First-principles data

crystal, case, functional, remark, result
gas-phase dissociation AsH2(SiMe3) → AsH(SiMe3) + H, -, PBE0-D3(BJ)//ωB97X-D3(BJ), not checked against measurements, ΔE_diss(0 K) 3.03 eV
the reaction Ta(HN(CH3)2)(N(CH3)2)(NH2)* → Ta(N(CH3)2)(NH2)* + HN(CH3)2* on N-terminated ε-TaN(10-11), -, harmonic transition-state theory on rev-vdW-DF2, this method missed its lab check on barriers, "log₁₀ of the forward rate constant k_f (s⁻¹) at 200 °C 6.3; log₁₀ of the forward rate constant k_f (s⁻¹) at 300 °C 7.7; log₁₀ of the forward rate constant k_f (s⁻¹) at 400 °C 8.8; log10 of the reverse rate constant in s⁻¹ at 300 °C, per site at unit coverages 1.5"
non-crystalline HfO2 with 6.7 surface OH groups per square nanometer, "reaction OH* + FC6H4NH2 → C6H5FN* + H2O, 1.19 nm² cell, gas at 10 Pa", transition-state theory on HSE06-D3(BJ)//r2SCAN+rVV10, r2SCAN+rVV10 missed its lab check on sticking probabilities; a lower path may exist; one patch of a glass that a learned potential made, Arrhenius activation energy of the reaction from the adsorbed state at 250 °C 0.96 eV; log10(k/s⁻¹) from the adsorbed state at 250 °C 3.8; log10(k_rev/s⁻¹) at 250 °C 13.0; log10 of the reactive uptake coefficient at 250 °C -4.7
gas-phase reaction MoOBr4 → MoOBr3 + Br, -, rev-vdW-DF2//PBE0-D3(BJ), not checked against measurements, enthalpy of reaction at 298 K 178.6 kJ/mol
gaseous VH2, name: vanadium dihydride, ωB97M-V//ωB97X-D3(BJ), spin-contaminated, energy of the rearranged cation relative to the cation at the neutral geometry -1.61 eV
Ru(0001)/a-SiO2/Ru(0001) stack with 1.1 extra O atoms per nm², Si atom (bonded to 4 O at 1.62 to 1.67 Å; 5.0 Å into the amorphous SiO2 from the electrode's outer plane) in a stack, r2SCAN ΔSCF, atoms' shifts narrowly missed their lab check; one small model of the interface; the shift's zero is unsure by a few tenths of an eV; the frozen core made Si's shifts 12% too large in test molecules, Si 2p peak shift toward higher binding energy from the average position in a-SiO2 at 3 to 5.5 Å from the metal surface -0.20 eV
gas-phase EI fragmentation pathway AgCl(N2) + e⁻ → [AgCl]⁺ + N2 + 2e⁻, -, PBE0-D3(BJ)//ωB97X-D3(BJ), not checked against measurements, thermodynamic threshold (T = 0 K) 10.43 eV
H2S adsorbed on F-bearing α-quartz SiO2(0001) (9.7 F per nm²), "coverage 0.70 per nm², intact", r2SCAN+rVV10, -, "q_ads (Bader, net) 0.04 e; VL shift upon adsorption -0.04 eV"
the gas-phase ion-pair formation e⁻ + AlMe(OH)2 → AlMe(OH)⁺ + OH⁻ + e⁻, -, B2GP-PLYP-D3(BJ)//ωB97X-D3(BJ), not checked against measurements, thermodynamic threshold (T = 0 K) 10.33 eV
gaseous SiMe2Cl2⁺, "doublet, cation of: dichlorodimethylsilane", ωB97X-D3(BJ), -, ∠Cl–Si–Cl 115 degrees
SiO2/GaN (polar faces), N atom (bonded to 1 H at 1.01 Å and 3 Ga at 1.95 to 1.96 Å; bonded to the added H; 3.5 Å into the GaN from the interface at the N face (000-1) of GaN) at interstitial H (charge +1; 2.5 Å into the GaN from the interface at the N face (000-1) of GaN) in a stack, HSE06 ΔSCF, atoms' shifts narrowly missed their lab check; one small model of the interface, defect-induced shift in the N 1s binding energy of the same atom 1.21 eV
clean RuAl(110) slab, "Cr atom (in C5CrO5; bonded to 5 C and O, and to 2 Al of the surface) of reacted Cr(CO)6 (split into C5CrO5 (on Al and Ru) and CO (on Al and Ru)), coverage 1.00 per nm²", r2SCAN on r2SCAN+rVV10 geometries, other products may be lower, "ground-state Bader charge of Cr 1.04 e; Bader charge of Cr with the core hole (hole charge included) 0.79 e; number of electrons gained by the adsorbate on core-hole formation from Bader analysis, which overestimates the charge transfer 0.95"
β-ZrF4(100), "top Zr atom (originally bonded to 6 F) carrying 4 OCH3 (the surface has 4 F fewer), 1.54 nm² cell", r2SCAN+rVV10, a state may be metastable, net Bader charge on the Zr atom 2.73 e; total ligand charge by Bader partitioning -2.37 e; outward shift of the Zr atom 0.17 Å; bond length from the Zr atom to its nearest bonded surface atom 2.18 Å; no. of Zr-surface bonds left 3
polar orthorhombic (Pca21) HfO2 with Gd on 6.25% of the cation sites and compensating vacancies on 1.56% of the O sites, "(111) film at +3% biaxial strain, one quasi-random Hf30Gd2O63 cell, single domain, axis 1 the long one and 3 along the polarization as counted from fluorite", LDA, not checked against measurements, piezoelectric stress coefficient e31 -2.79 C/m2; piezoelectric stress coefficient e32 -2.10 C/m2; piezoelectric stress coefficient e15 -0.44 C/m2; piezoelectric stress coefficient e24 0.76 C/m2
gaseous Ru(EtCp)Et⁻, "doublet, anion of: ethyl(ethylcyclopentadienyl)ruthenium", r2SCAN-D4//ωB97X-D3(BJ), -, electronic energy of the quartet relative to the doublet 0.66 eV
non-crystalline InGaZnO4 carrying 6.9 OH per nm² of surface, "surface Ga atom (bonded to 3 O, and to F of the adsorbate; 1.3 Å below the adsorbate-free surface's top heavy atom) beside reacted F2 (split into F (on Ga and Zn) and F (on Ga)), coverage 0.86 per nm²", r2SCAN ΔSCF on r2SCAN+rVV10 geometries, "its lab check passed, but had no case like this; one small patch, and a learned potential made the glass; the surface is metastable, as it has a lower form; its calibration, in a metal, may not carry over; other products may be lower", Ga 2p3/2 XPS binding energy referred to the vacuum level of the surface before adsorption and calibrated to a single measured peak 1122.51 eV